ZnHgSeTe (space group Pmn21, no. 31), (100) face, 8.5 Å film; HSE06; theoretical VBM–CBM gap 1.89 eV
CdBa2B2O6 (space group C2/m, no. 12); HSE06; theoretical VBM–CBM gap 4.99 eV